Simulation summary

At the HSE06+D3 level, a sheet of SnP2O6F2 (space group P-3) (1 layer) shows a calculated smallest direct gap of 7.099 eV.

At the HSE06 hybrid DFT level, the (100) surface of Ag2TeI4 (space group I4/m) (12.0 Å film) shows a calculated smallest direct gap of 1.939 eV.

At the HSE06 hybrid DFT level, the (100) surface of BaSnNb2O8 (space group C2/m) (4.5 Å film) shows a calculated smallest direct gap of 3.321 eV.

According to HSE06 hybrid DFT, ZnSe (11-20) (space group #160) (film thickness 6.0 Å) has a calculated smallest direct gap of 3.280 eV. Experimentally, ZnSe (F-43m) has a band gap of 2.7 eV (p-type).